DFT results

Task: estimate the DFT-LDA result for the (010) surface of MgHg4SeTe4 (Imm2) (4.6 Å film) (remark: doubtful: it includes the strain energy of another functional's geometry).
Answer: specific surface energy 0.33 J/m2